{"compound": "a-HfO2 with an OH site density of 6.7 sites/nm²", "system": "reaction [C7H5O2]* + HfCl4 → Cl* + [C7H5O2]HfCl3* at a full inhibitor layer of benzoic acid (bound by PhCOOH + OH* → C7H5O2* + H2O; 5.0 per nm²), supercell area of 1.19 nm²", "method": "r2SCAN+rVV10", "remark": "not checked against measurements; from a constrained structure, not a true saddle; one patch of a glass that a learned potential made", "transition-state energy (relative to the separated reactants) [eV]": 3.03, "activation barrier (from the adsorbed state) [eV]": 3.47}
{"compound": "OH-terminated hexagonal La2O3(0001) at a coverage of 10.0 OH nm⁻²", "system": "reaction MoO2Cl2 → MoO2Cl* + Cl* at a full inhibitor layer of butanethiol (bound by BuSH + OH* → C4H9S* + H2O; 5.8 per nm²), less one molecule per cell,, supercell area of 1.20 nm²", "method": "optB88-vdW//r2SCAN+rVV10", "remark": "not checked against measurements; the slab has a lower form; the surface has many forms, and lower ones may exist; the top may be a constrained point on the way into the layer; the top of the way in, as none of the reaction's own was located", "transition-state energy (relative to the separated reactants) [eV]": -0.51, "shift of the transition-state energy by the inhibitor (inhibited less uninhibited surface, each at its best site) [eV]": 2.32}
{"compound": "clean copper (111) surface", "system": "reaction SiH2(NEt2)2 → C8H21N2Si* + H* (by C-H scission; SiH2(NEt2)2 = bis(diethylamino)silane) at a full inhibitor layer of aniline (bound by aniline → C6H6N* + ½ H2; 5.4 per nm²), supercell area of 1.48 nm²", "method": "optB88-vdW//r2SCAN+rVV10", "remark": "not checked against measurements; a surface atom is drawn up, over an unknown barrier; from a constrained structure, not a true saddle", "transition-state energy (relative to the separated reactants) [eV]": 1.88, "activation barrier (from the adsorbed state) [eV]": 2.65, "shift of the transition-state energy by the inhibitor (inhibited less uninhibited surface, each at its best site) [eV]": 2.04}
{"compound": "hydroxylated rutile SnO2(110), with 4.7 terminal OH and 4.7 bridging OH per nm²", "system": "reaction O-[C3H9Si]* + HfCl4 → O-HfCl3* + [C3H9Si]Cl at a full inhibitor layer of (dimethylamino)trimethylsilane (bound by SiMe3(NMe2) + H* → SiC3H9* + C2H7N; 2.3 per nm²), less one molecule per cell,, supercell area of 1.29 nm²", "method": "optB88-vdW//r2SCAN+rVV10", "remark": "not checked against measurements; from a constrained structure, not a true saddle; sensitive to the slab's thickness", "transition-state energy (relative to the separated reactants) [eV]": 0.88, "activation barrier (from the adsorbed state) [eV]": 2.57}
{"compound": "a-SiO2 with an OH site density of 4.1 sites/nm²", "system": "reaction Ru(tmm)(CO)3 → Ru(tmm)(CO)2* + CO (Ru(tmm)(CO)3 = tricarbonyl(trimethylenemethane)ruthenium) at a full inhibitor layer of phenylphosphonic acid (bound by PhPO3H2 + OH* → PC6H6O3* + H2O; 3.4 per nm²), less one molecule per cell,, supercell area of 1.45 nm²", "method": "rev-vdW-DF2//r2SCAN+rVV10", "remark": "not checked against measurements; a higher saddle may lie on the way; from a constrained structure, not a true saddle; one patch of a glass that a learned potential made; the constraint may raise the top; the slab has a lower form", "transition-state energy (relative to the separated reactants) [eV]": 2.79, "activation barrier (from the adsorbed state) [eV]": 3.53, "shift of the transition-state energy by the inhibitor (inhibited less uninhibited surface, each at its best site) [eV]": 1.70}
{"compound": "bare TiN(100)", "system": "reaction MoCl5 → MoCl4* + Cl* at a full inhibitor layer of 2,2,6,6-tetramethyl-3,5-heptanedione (enol) (bound by Hthd → C11H19O2* + ½ H2; 1.7 per nm²), less one molecule per cell,, 1.78 nm² cell", "method": "optB88-vdW//r2SCAN+rVV10", "remark": "not checked against measurements; its electronic state is in doubt", "transition-state energy (relative to the separated reactants) [eV]": -5.32, "activation barrier (from the adsorbed state) [eV]": 0.79, "shift of the transition-state energy by the inhibitor (inhibited less uninhibited surface, each at its best site) [eV]": -0.26, "reaction energy (from the separated reactants to the adsorbed products) [eV]": -6.09}
{"compound": "clean ruthenium (0001) surface", "system": "reaction [C11H26NSi]* + HfCp(NMe2)3 → NMe2* + [C11H26NSi]Hf(C5H5)(NMe2)2* (HfCp(NMe2)3 = (cyclopentadienyl)tris(dimethylamido)hafnium) at a full inhibitor layer of (dimethylamino)dimethyl(octyl)silane (bound by SiMe2(nOct)(NMe2) → SiC12H28N* + ½ H2; 1.9 per nm²), less one molecule per cell,, supercell area of 1.57 nm²", "method": "optB88-vdW//r2SCAN+rVV10", "remark": "not checked against measurements; from a constrained structure, not a true saddle; the reference layer relaxed to a lower form", "transition-state energy (relative to the separated reactants) [eV]": 2.00, "activation barrier (from the adsorbed state) [eV]": 3.36}
{"compound": "clean tungsten (110) surface", "system": "reaction [C6H5N]H* + AlEt3 → [C6H5N]AlEt2* + C2H6 (AlEt3 = triethylaluminium) at a full inhibitor layer of aniline (bound by aniline → C6H6N* + ½ H2; 2.7 per nm²), supercell area of 1.48 nm²", "method": "rev-vdW-DF2//r2SCAN+rVV10", "remark": "not checked against measurements", "transition-state energy (relative to the separated reactants) [eV]": -0.05, "activation barrier (from the adsorbed state) [eV]": 1.08, "reaction energy (from the separated reactants to the adsorbed products) [eV]": -1.52, "reaction energy (from the separated reactants to the separated products) [eV]": -1.18}
{"compound": "non-crystalline Al2O3 with an areal fluorine density of 7.2 atoms nm⁻²", "system": "reaction HfCl4 → HfCl3* + Cl* at a full inhibitor layer of (dimethylamino)trimethylsilane (bound by SiMe3(NMe2) → SiMe3(NMe2)*; 0.9 per nm²), supercell area of 1.11 nm²", "method": "r2SCAN+rVV10", "remark": "not checked against measurements; from a constrained structure, not a true saddle; one patch of a glass that a learned potential made; the slab has a lower form", "transition-state energy (relative to the separated reactants) [eV]": -0.78, "activation barrier (from the adsorbed state) [eV]": 0.65, "shift of the transition-state energy by the inhibitor (inhibited less uninhibited surface, each at its best site) [eV]": 0.63}
{"compound": "clean rhodium (111) surface", "system": "reaction MoCl5 → MoCl4* + Cl* at a full inhibitor layer of butanethiol (bound by BuSH → C4H9S* + ½ H2; 7.0 per nm²), supercell area of 0.99 nm²", "method": "r2SCAN+rVV10", "remark": "not checked against measurements; a structure isn't fully relaxed; a surface atom is drawn up, over an unknown barrier; from a constrained structure, not a true saddle; r2SCAN+rVV10's magnetism here may be an artefact", "transition-state energy (relative to the separated reactants) [eV]": 3.43, "shift of the transition-state energy by the inhibitor (inhibited less uninhibited surface, each at its best site) [eV]": 8.36}
{"compound": "bare Mo(110)", "system": "reaction MoF6 → MoF6* (between the inhibitors) at a full inhibitor layer of trimethoxy(propyl)silane (bound by Si(nPr)(OMe)3 → SiC5H13O2* + CH2O* + ½ H2; 2.0 per nm²), 1.54 nm² cell", "method": "rev-vdW-DF2//r2SCAN+rVV10", "remark": "not checked against measurements; the top may be a constrained point on the way into the layer", "transition-state energy (relative to the separated reactants) [eV]": -1.40}
{"compound": "amorphous WO3 with 4.1 OH per nm² (a model of tungsten's native oxide)", "system": "reaction O-[C5H13O2Si]* + HfCl4 → O-HfCl3* + [C5H13O2Si]Cl at a full inhibitor layer of trimethoxy(propyl)silane (bound by Si(nPr)(OMe)3 + H* → SiC5H13O2* + CH4O; 2.0 per nm²), 1.46 nm² cell", "method": "HSE06-D3(BJ)//r2SCAN+rVV10", "remark": "not checked against measurements; from a constrained structure, not a true saddle; one patch of a glass that a learned potential made", "transition-state energy (relative to the separated reactants) [eV]": 1.46, "activation barrier (from the adsorbed state) [eV]": 2.44}
{"compound": "wurtzite CoO(0001) with 5.7 bridging OH per nm² (a model of cobalt's native oxide)", "system": "reaction O-H* + Ru(tmm)(CO)3 → O-Ru(CO)3(tmm·H)* (Ru(tmm)(CO)3 = tricarbonyl(trimethylenemethane)ruthenium) at a full inhibitor layer of ethanol (bound by EtOH + OH* → C2H5O* + H2O; 5.7 per nm²), less one molecule per cell,, 1.40 nm² cell", "method": "HSE06-D3(BJ)//r2SCAN+rVV10", "remark": "not checked against measurements; a higher saddle may lie on the way; from a constrained structure, not a true saddle; the constraint may raise the top", "transition-state energy (relative to the separated reactants) [eV]": 2.80, "activation barrier (from the adsorbed state) [eV]": 3.22, "shift of the transition-state energy by the inhibitor (inhibited less uninhibited surface, each at its best site) [eV]": 2.43}
{"compound": "amorphous Si3N4 with 4.3 F and 4.3 NH per nm²", "system": "reaction Ru(PhEt)(Et-chd) → Ru(PhEt)* + Et-chd (Ru(PhEt)(Et-chd) = (1-ethyl-1,4-cyclohexadiene)(ethylbenzene)ruthenium), 1.16 nm² cell", "method": "HSE06-D3(BJ)//r2SCAN+rVV10", "remark": "r2SCAN+rVV10 missed its lab check on barriers; a higher saddle may lie on the way; a lower path may exist; an approximate top, which may be no true saddle; its edge-sharing tetrahedra may be unusually reactive; one patch of a glass that a learned potential made; the slab has a lower form", "transition-state energy (relative to the separated reactants) [eV]": 0.93}
{"compound": "pristine TiC(100)", "system": "reaction [C4H9S]* + Hf(NMe2)4 → NMe2* + [C4H9S]Hf(NMe2)3 (Hf(NMe2)4 = tetrakis(dimethylamido)hafnium) at a full inhibitor layer of butanethiol (bound by BuSH → C4H9S* + H*; 2.5 per nm²), less one molecule per cell,, supercell area of 1.21 nm²", "method": "optB88-vdW//r2SCAN+rVV10", "remark": "not checked against measurements; from a constrained structure, not a true saddle", "transition-state energy (relative to the separated reactants) [eV]": -0.61}
{"compound": "bare C54-TiSi2(001)", "system": "reaction C4H10O3P* + H2O → BuPO3H2 + OH* at a full inhibitor layer of butylphosphonic acid (bound by BuPO3H2 → PC4H10O3* + H*; 3.8 per nm²), 1.57 nm² cell", "method": "rev-vdW-DF2//r2SCAN+rVV10", "remark": "r2SCAN+rVV10 missed its lab check on layers' densities and losses; the saddle may be that of another motion; the slab has a lower form", "transition-state energy (relative to the separated reactants) [eV]": 0.17}
{"compound": "bare cubic TaN(100), distorted", "system": "reaction Ru(acac)3 → Ru(acac)2* + acac* (Ru(acac)3 = tris(acetylacetonato)ruthenium), 1.54 nm² cell", "method": "rev-vdW-DF2//r2SCAN+rVV10", "remark": "r2SCAN+rVV10 missed its lab check on barriers; a structure isn't fully relaxed; from a constrained structure, not a true saddle; its electronic state is in doubt; the ideal slab's distortion is peculiar to this cell", "transition-state energy (relative to the separated reactants) [eV]": -5.51}